product complex for the gas-phase ligand-exchange reaction ReCl₅ + Si₂H₆ → ReHCl₄ + SiH₃SiH₂Cl, triplet; ωB97X-D3(BJ); Re-Cl bond length (bond that breaks during the reaction): 4.44 angstrom; Mayer bond order of the Re–Cl bond broken in the reaction: 0.03; Si-H bond length (bond that breaks during the reaction): 3.14 angstrom; Mayer bond order of the Si–H bond broken in the reaction: 0.00; Re-H internuclear distance for the bond formed in going from reactants to products: 1.63 angstrom; Re-H MBO (bond formed on reaction): 0.89
the gas-phase reaction Hf(NEt2)4 → Hf(NEt2)3 + NEt2; a collision-limit estimate on r2SCAN-D4//PBE0-D3(BJ) (remark: not checked against measurements); common logarithm of an upper bound on the high-pressure-limit rate constant in s⁻¹ at 200 °C: -18.9; common logarithm of an upper bound on the high-pressure-limit rate constant in s⁻¹ at 300 °C: -12.0; common logarithm of an upper bound on the high-pressure-limit rate constant in s⁻¹ at 400 °C: -7.1